First-principles data

r2SCAN run on CaLaGa3O7 in Cmm2 finished: surface oxygen vacancy formation energy = 3.22 eV
r2SCAN run on CuGeO3 in P21/c finished: bulk modulus K = 181 GPa; vs expt.: CuGeO3 (orthorhombic, Pmma): bulk modulus 39.5 GPa (hydrostatic pressure medium, high-pressure X-ray diffraction)
G0W0@r2SCAN (with r2SCAN's spin-orbit coupling added) run on Tl₃GeTe₃ in #2 finished: calculated Eg,dir − Eg (G0W0+SOC) = 0.04 eV
r2SCAN run on Zr2NbC3 in Pnma finished: magnetization M = 0.00 μ_B/atom